| Formula | Case | Theory | Peak restoring force on the CuCl group [eV/Å] | Upward displacement of the CuCl at maximum restoring force [angstrom] | CuCl exit angle relative to the normal as it clears the surface [degrees] | Translational kinetic energy of CuCl parallel to the surface at the moment of escape [eV] | Rovibrational kinetic energy of CuCl as it clears the surface [eV] | Instantaneous kinetic energy of the substrate atoms as the CuCl breaks clear [eV] |
|---|---|---|---|---|---|---|---|---|
| clean Cu(111) surface after addition of 4.6 Cl/nm² | recoil ejection of CuCl from the surface, kick along the outward normal to the group CuCl as a whole with ligands that it shared with its neighbours, which has 9 Cu-Cu and 2 Cl-Cu bonds to the surface and whose Cu lies 1.82 Å below the highest atom, 0.66 nm² cell at 0 K, one trajectory after a recoil of 5.135 eV | r²SCAN molecular dynamics | 1.75 | 1.1 | 0 | 0.00 | 0.09 | 0.14 |